Simulation summary

| formula | symmetry | system | method | remark | result |
|---|---|---|---|---|---|
| CuAgMnSnSe4 | I-4 | in the CuAgHgSnSe4 lattice | DFT (PBEsol) | - | calculated band gap 0.00 eV |
| MgHfN2 | R-3m | - | B1WC | - | volume 11.0 Å³ per atom |
| Al2Sn3SiO11 | P1 | - | SevenNet-0+D3(BJ) (machine-learned potential) | - | energy of formation -2.09 eV per atom |
| Y2LuAlS6 | R3 | - | HSE06 hybrid DFT | - | calculated band gap 3.18 eV |
| TaRhNi2 | I4/mmm | - | DFT (PBEsol) | without LO-TO splitting | top optical phonon 246 cm⁻¹ |
| VWRhAg | Pmmm | - | DFT (PBEsol) | - | density 12.83 g/cm³; mean distance to the nearest neighbour 2.682 Å; lattice constant a 3.692 Å; lattice constant b 3.890 Å; lattice constant c 4.016 Å; mean distance from the Ag site to its 12 nearest neighbours 2.735 Å |
| CaCd2ZnTe4 | R3m | - | DFT (PBEsol) | - | volume 34.4 Å³ per atom |
| MoCu2 | R-3m | - | PET-MAD-S 1.6 (machine-learned potential) | - | volume 13.1 Å³ per atom |
| beta-platinum(II) iodide | P2_1/c | - | DFT (PBEsol) | - | calculated band gap 0.99 eV |
| LaTi2MgC | P4/mmm | - | r2SCAN+SOC | doubtful: the cells may be in different spin or electronic states, so their differences needn't come from the stated change | density of states within about 0.2 eV of the Fermi level 1.089 states/eV per atom |
| Na2AgAuF8 | Fmmm | - | HSE06 hybrid DFT | - | calculated band gap 2.95 eV |
| CaMgSn2O6 | Imm2 | - | MACE-MPA-0+D3(BJ) (machine-learned potential) | - | elastic Debye temperature 538.3 K |